DFT results

According to PBE0-D3(BJ)//ωB97X-D3(BJ), the dissociative attachment of a free electron to GaHFCl (gas phase, products GaHCl⁻ and F) (remark: not checked against measurements) has a thermodynamic threshold (T = 0 K) of 3.39 eV.